Simulation summary

- monoclinic Sm2O3 (space group C2/m, No. 12), based on the r2SCAN crystal structure: HISS (remark: 4f levels left out) computed bandgap 6.00 eV [expt.: Sm2O3 (B-form, C2/m): optical gap 5.04 eV (film, 298 K, UV absorption edge)]